Simulation summary

LiSc2C (P-3m1) / r²SCAN / formation energy -0.35 eV per atom